Simulation summary

Q: What does PET-MAD-S 1.6 (machine-learned potential) give for InAlAsBi (Pmm2, orthorhombic) (on the lattice of InAlAsSb) (remark: without LO-TO splitting)?
A: The maximum zone-center phonon frequency (no LO-TO splitting) is 327 cm⁻¹.

Q: What does GGA-PBE give for AgReS4 (I41/amd) (remark: without LO-TO splitting)?
A: The maximum zone-center phonon frequency (no LO-TO splitting) is 517 cm⁻¹.